Calculated properties

[HISS] silicon monovacancy near the interface of SiO2 with the (111) face of silicon, 3.8 Å on the Si side of interface 2, site bonded to 4 Si atoms (remark: one site in one model; the defect moves or rebonds away from this site; a nearby site is lower; a lower state of another sort isn't counted; includes a wider rearrangement of the stack; the same calculation in HSE06 missed its lab check): thermodynamic transition level ε(+2/0) relative to the Si valence band maximum = 0.49 eV